Calculated properties

[r2SCAN] monoclinic VGaSi22O48 [C2]: G = 40 GPa, Young's modulus = 87 GPa
[r2SCAN] RbGaO2 [Pbca], N on O's site: RT width of the acceptor PL band = 0.58 eV
[r2SCAN+rVV10] triclinic Sn8Pt7CuTe8 [P1]: B0 = 101 GPa
[r2SCAN] CsAlAs2Se4S [P1]: magnetic moment = 0.00 μ_B/atom
[r2SCAN] (121)-oriented monoclinic NiZnNa2O4 surface [P2/c]: adsorption energy of undissociated H2O with the run's XC functional = -0.84 eV
[r2SCAN] (210)-oriented Heusler InTiCu2 surface: E_vac − EF = 4.24 eV
[r2SCAN] (001)-oriented tetragonal PbGa4CdRh2Ni3 surface [P4/nmm], without spin polarization: surface energy γ = 0.36 J/m2
[r2SCAN] rhombohedral lead metaborate (PbB2O4) [R3c]: V/N = 12.7 Å³ per atom
[r2SCAN] cubic Al3Au2Si [Pn-3m], interstitial H atom: partial atomic volume of a single added H atom = 6.6 Å^3, change in total magnetization of the cell upon insertion of one H atom = 0.00 Bohr magnetons
[HSE06] monoclinic Hg3As4O12I2 [C2/m]: calculated band gap = 1.78 eV
[r2SCAN] rhombohedral Sn5Al3Ir5Os3Ta8Mg3 [R3m]: crystallographic density Dx = 12.78 g/cm3, atomization energy per atom = 6.23 eV per atom
[r2SCAN] Cs3Cu3Mg2ZnTe6 [Imm2]: B0 = 25 GPa
[HSE06] monoclinic silver metasilicate (Ag2SiO3) [C2/c]: calculated direct band gap = 3.15 eV, calculated band gap including spin-orbit coupling = 2.91 eV
[r2SCAN+rVV10] cubic actinium phosphide (AcP) [Fm-3m]: V/N = 31.1 Å³ per atom
[HSE06 with spin-orbit coupling where it matters, at 300 K] rock-salt magnesium selenide [Fm-3m]: hole density-of-states effective mass (HSE06) = 1.47 m₀
[r2SCAN] orthorhombic CdMgLi2Te2Br2 [Pmc2_1]: E_form = -1.24 eV per atom